We ran transition-state theory on optB88-vdW//r²SCAN+rVV10 on the reaction [C4H9O3P]H* + MoOCl4 → [C4H9O3P]MoOCl3* + HCl at a full inhibitor layer of butylphosphonic acid (bound by BuPO3H2 + OH* → PC4H10O3* + H2O; 3.4 per nm²) on non-crystalline SiO2 with 4.1 surface OH groups per square nanometer (1.45 nm² slab cell, gas phase at 10 Pa) (remark: not checked against measurements; an unconfirmed saddle; one patch of a glass that a learned potential made; the slab has a lower form; with estimated vibrations) and found that its Arrhenius activation energy for reaction from the adsorbed state (400 °C) is 0.81 eV, its log10 k_fwd (k_fwd in s⁻¹, adsorbed reactant) at 400 °C is 6.5 and its log10 γ (γ = reaction probability per collision) at 400 °C is -4.4.